Computed values

[r2SCAN meta-GGA] cubic Al3Sc [No. 221], L12 structure, in tension along [110], other stresses relaxed: Young's modulus (at small strain) = 198 GPa
[transition-state theory with Eckart tunneling on PBE0-D3(BJ)//ωB97X-D3(BJ)] gas-phase addition reaction of MoO2F2 with SiH4 giving MoO(SiH3)(OH)F2 (remark: not checked against measurements; may be far slower at low pressure): log10 of the rate constant in cm³ molecule⁻¹ s⁻¹ (100 °C, high-pressure limit) = -33.4, log10 of the rate constant in cm³ molecule⁻¹ s⁻¹ (200 °C, high-pressure limit) = -29.2, log10 of the rate constant in cm³ molecule⁻¹ s⁻¹ (300 °C, high-pressure limit) = -26.4, log10 of the rate constant in cm³ molecule⁻¹ s⁻¹ (400 °C, high-pressure limit) = -24.3